DFT results

Calculations on C2F6 [C2/m] (element: C, hole: whole) with r2SCAN, with a whole hole yield a first inflection of the C K edge with a whole hole of 294.1 eV, a first peak of the C K edge with a whole hole of 294.5 eV, a cross-section at the first peak of the C K edge with a whole hole of 20.818 Mb and a tallest peak of the C K edge with a whole hole of 294.5 eV.
With r2SCAN, with a whole hole, we obtain for rhombohedral trinickel carbide (element: C, hole: whole) a first inflection of the C K edge with a whole hole of 283.7 eV, a first peak of the C K edge with a whole hole of 285.1 eV, a cross-section at the first peak of the C K edge with a whole hole of 3.646 Mb and a tallest peak of the C K edge with a whole hole of 285.1 eV.
With r2SCAN, with a whole hole, we obtain for Rb2CN2 [C2/m] (element: C, hole: whole) a first inflection of the C K edge with a whole hole of 287.2 eV, a first peak of the C K edge with a whole hole of 287.6 eV, a cross-section at the first peak of the C K edge with a whole hole of 11.366 Mb and a tallest peak of the C K edge with a whole hole of 287.6 eV.